[PBEsol on r2SCAN+rVV10 geometries] La in place of Hf at the 180° domain wall on (010) in polar orthorhombic (Pca21) HfO2, with the tetragonal pattern kept and the polar layers in register, at +1% biaxial strain across the polar axis, charge -1, defect at (0, 0, 0) of the non-polar parent's cell, one defect per 53 Å² of wall, wall moving with oxygen staying in its cation tetrahedron (remark: not checked against measurements): barrier for the same area of wall without the defect = 0.288 eV